Simulation summary

Within HSE06, a neutral F interstitial in MgNi2O4 (space group C2/m) (28-atom cell) is found to have a DOS near E$_{F}$ (about ±0.4 eV) of 0.002 states/eV per atom, a total spin magnetic moment of the cell of 7 μB and a largest on-site spin moment of 0.907 μB.

Within PET-OMat-S (machine-learned potential), manganese-site hafnium (HfMn) in D019 Mn$_{3}$Ga (substituted fraction x = 1/18) (remark: not the ground state) is found to have a substitution energy E$_{sub}$ of 0.00 eV.

ordered InAs$_{0.25}$P$_{0.125}$Sb$_{0.625}$ (space group Cm, no. 8) was studied in PBEsol, where its enthalpy of formation equals -0.09 eV per atom.

Nb$_{4}$VGa$_{3}$ (space group I4/mcm, no. 140) was studied in r2SCAN, where its computed energy gap equals 0.00 eV.